Simulation summary

Compound; Symmetry; System; Theory; Electronic density of states near the Fermi level (within about 0.4 eV) [states/eV per atom]
1T-TiTe2; P-3m1; Ta substituting for Ti, 1 in 9; vdW-DF3-opt1; 0.548
Zr2Y3N4; P-3m1; Sn incorporated on the Zr sublattice, substitution level 1/8; HSE; 0.294